| Formula | Case | Functional | Remark | Result |
|---|---|---|---|---|
| pristine Ru(10-10) | reaction HfCl4 → HfCl3* + Cl* at a full inhibitor layer of aniline (bound by aniline → C6H6N* + ½ H2; 3.3 per nm²), less one molecule per cell,, simulation cell cross-section 0.92 nm² | r2SCAN+rVV10 | r2SCAN+rVV10's magnetism here may be an artefact | transition-state Bader charge of the reacting Hf atom 2.39 e; transition-state Bader charge of the reacting Cl atom -0.62 e |
| bare NiSi(010) surface, indexed in Pnma with b as the shortest axis | reaction Hf(NEtMe)4 → Hf(NEtMe)3* + NEtMe* (with further changes of bonds; Hf(NEtMe)4 = tetrakis(ethylmethylamido)hafnium), simulation cell cross-section 2.26 nm² | r2SCAN+rVV10 | other bonds change too; the saddle may be that of another motion; the slab has a lower form | transition-state Bader charge of the reacting Hf atom 2.11 e; transition-state Bader charge of the reacting N atom -1.47 e |
| bare W(110) | reaction HfCp2Me2 → Hf(C5H5)2Me* + Me* (HfCp2Me2 = bis(cyclopentadienyl)dimethylhafnium) at a full inhibitor layer of aniline (bound by aniline → C6H6N* + ½ H2; 2.7 per nm²), less one molecule per cell,, 1.48 nm² cell | r2SCAN+rVV10 | - | transition-state Bader charge of the reacting Hf atom 2.00 e; transition-state Bader charge of the reacting C atom -0.41 e |
| aminated monoclinic HfO2(001) surface with 3.8 NH2 and 3.8 OH groups per nm² (all in bridging sites) | reaction MoOCl4 → MoOCl3* + Cl*, simulation cell cross-section 1.06 nm² | r2SCAN+rVV10 | the saddle may be that of another motion; the slab has a lower form | transition-state Bader charge of the reacting Hf atom 2.67 e; transition-state Bader charge of the reacting O atom -1.19 e; transition-state Bader charge of the reacting Mo atom 2.45 e; transition-state Bader charge of the reacting Cl atom -0.59 e |